Computed values

2H-SiC (P6_3mc, #186), starting from the wurtzite structure | r2SCAN+D4 (remark: doubtful: it includes the strain energy of another functional's geometry) | energy relative to the P3m1 structure 4.18 meV/atom